Computed values

gas-phase reaction SnH3(NHMe) → SnH2 + MeNH2 / CCSD(T)//PBE0-D3(BJ) (remark: not checked against measurements) / ΔH‡ (298 K), one step: 191.2 kJ/mol
HfO₂(1̄11) (monoclinic phase, bare surface), ligand transfer O* + NbCl5 → O-NbCl4* + Cl*, which hands Cl to a top Hf atom (originally bonded to 6 O), 1.31 nm² surface cell / ωB97M-V//r2SCAN+rVV10 (remark: not checked against measurements) / initial-state adsorption energy E_ads (negative values indicate binding): -3.67 eV / reaction energy relative to the separated reactants: -3.97 eV / ΔE (separated reactants → product, best site): -4.23 eV
hydroxylated monoclinic ZrO2(-111), with 4.5 bridging OH per nm², reaction O-H* + HfCp2Me2 → O-Hf(C5H5)Me2* + CpH (HfCp2Me2 = bis(cyclopentadienyl)dimethylhafnium), 1.33 nm² cell, gas at 10 Pa / transition-state theory on rev-vdW-DF2//r2SCAN+rVV10 (remark: this method missed its lab check on sticking probabilities; a lower path may exist; includes a rearrangement of the surface; with estimated vibrations) / lg(r_net / s⁻¹) per site, competing pathways excluded, T = 150 °C: -1.9 / lg(r_net / s⁻¹) per site, competing pathways excluded, T = 250 °C: -2.0 / lg(r_net / s⁻¹) per site, competing pathways excluded, T = 350 °C: -2.0 / lg(r_net / s⁻¹) per site, competing pathways excluded, T = 450 °C: -2.0
GeOBr₂ → GeBr₂ + O (gas phase) / CCSD(T)//ωB97X-D3(BJ) (remark: not checked against measurements) / BDE at 0 K: 3.51 eV
gaseous GeH(NMe2), name: (dimethylamido)hydridogermanium / binary-encounter-Bethe (BEB) theory on Hartree-Fock orbitals with an ωB97M-V threshold (remark: not checked against measurements) / total electron impact ionisation cross-section at 70 eV: 11.8 Å² / total electron impact ionisation cross-section at 100 eV: 11.2 Å² / total electron impact ionisation cross-section at 200 eV: 8.67 Å² / total electron impact ionisation cross-section at 500 eV: 4.98 Å² / total electron impact ionisation cross-section at 1000 eV: 2.99 Å²
first intermediate in the aqueous oxidation of the Si-H bond of Si(GeH3)2(OH)-H (a cluster model of SiGe) by peracetic acid, 3 further explicit waters, etchant at 1 mol/L, multistep oxidation; at this point: adduct / ωB97M-V/SMD//B3LYP-D4 / WBI(Si–H_leaving): 0.89 / IAO partial charge of the central Si: 0.81 e / leaving H atom charge (IAO): -0.18 e
GaN (P63mc) at a doping level of 2.7×10²¹ cm⁻³ (6.25% substitution of N by Ge), non-SOC calculation, ordered array of neutral impurities, host at its undoped r2SCAN lattice constants / LAK on r2SCAN geometries (remark: not checked against measurements) / conduction-band shift ΔEc relative to the undoped crystal, aligned at the host cores: 0.062 eV / spectral weight retained by the conduction band edge: 82 % / Ge contribution to the conduction band minimum: 1.0 % / spin splitting at the bottom of the conduction band (E_minority − E_majority): 0.021 eV
a-SiO₂ slab with 4.1 surface OH per nm², reaction W(CO)6 → W(CO)5* + CO at a full inhibitor layer of (dimethylamino)trimethylsilane (bound by SiMe3(NMe2) + H* → SiC3H9* + C2H7N; 2.8 per nm²), 1.45 nm² supercell, gas pressure 10 Pa / transition-state theory on HSE06-D3(BJ)//r2SCAN+rVV10 (remark: not checked against measurements; an unconfirmed saddle; one patch of a glass that a learned potential made; the slab has a lower form; with estimated vibrations) / lg(r_net / s⁻¹) per site, competing pathways excluded, T = 150 °C: -20.4 / lg(r_net / s⁻¹) per site, competing pathways excluded, T = 250 °C: -16.6 / lg(r_net / s⁻¹) per site, competing pathways excluded, T = 350 °C: -14.0
amorphous In-Ga oxide (In:Ga = 1:1), O atom (bonded to 1 In and 2 Ga; 3.15 Å from the defect) at an O vacancy holding one H (charge +1; as H on metal; the missing O was bonded to 1 In and 2 Ga; nearest metals Ga at 1.7 Å, In at 2.2 Å, Ga at 2.8 Å, In at 3.4 Å and Ga at 3.6 Å) / LAK on r2SCAN geometries (remark: such values missed their lab check; a learned potential made the glass; includes a lasting rearrangement of the glass) / electric quadrupole coupling constant C_Q of the O-17 nucleus: 3.97 MHz
CH₂CHCCH* + O* → CHCHCCH* + OH* step on the (211) surface of Ir / rev-vdW-DF2 / transition-state C–H bond length for the bond being broken: 1.31 angstrom / d(H–O) at the transition state for the incipient bond: 1.39 angstrom / abs(ν_imag) at the TS, rigid slab: 1372 cm⁻¹ / net charge on the adsorbate at the saddle point (Bader partitioning): -1.04 e / zero-point vibrational energy correction to the forward reaction barrier: -0.17 eV
removal of one neutral oxygen atom from gaseous MoOBr₂⁻ to leave MoBr₂⁻ / ωB97M-V//ωB97X-D3(BJ) (remark: not checked against measurements) / 0 K dissociation energy: 6.21 eV
gaseous BCl2(OiPr)⁻, doublet, anion of: dichloro(isopropoxy)borane / ωB97X-D3(BJ) (remark: the ion is at best metastable) / shortest B–Cl bond length (central atom to ligand): 1.863 angstrom / longest B–Cl distance from the central atom to a ligand: 1.923 angstrom / r(B-O): 1.413 angstrom / angle subtended at B by two Cl atoms: 110 deg / smallest Cl–B–O valence angle: 110 deg / maximum Cl-B-O angle: 113 deg